A surface Zn atom (bonded to 4 O; 1.2 Å below the adsorbate-free surface's top heavy atom; one of 2 alike) beside the adsorbed product of the step O-H* + ZnEt2 → O-ZnEt* + C2H6 on hydroxylated wurtzite ZnO(0001) with a bridging OH density of 5.6 × 10¹⁴ cm⁻² (coverage 0.92 × 10¹⁴ cm⁻²) was studied in r²SCAN ΔSCF on r²SCAN+rVV10 geometries (remark: its lab check passed, but had no case like this; the slab has an unscreened polarization field; the slab's own field lowers the top's lines by roughly 0.2 eV against the substrate's; the product may have lower forms), where its Zn 2p3/2 binding energy shift relative to the substrate peak equals 0.32 eV and its initial-state Zn 2p3/2 chemical shift referenced to the substrate signal equals 0.20 eV.
A surface Zn atom (bonded to 4 O; 3.5 Å below the adsorbate-free surface's top heavy atom; one of 2 alike) beside reacted AlEt3 (split into C4H10Al (on O) and C2H5 (on Ga)) on amorphous InGaZnO4 with 6.9 OH per nm² (coverage 0.86 per nm²) was studied in HSE06 ΔSCF on r²SCAN+rVV10 geometries (remark: its lab check passed, but had no case like this; one small patch, and a learned potential made the glass; the surface is metastable, as it has a lower form; other products may be lower), where its Zn 2p3/2 binding energy shift relative to the substrate peak equals 0.24 eV.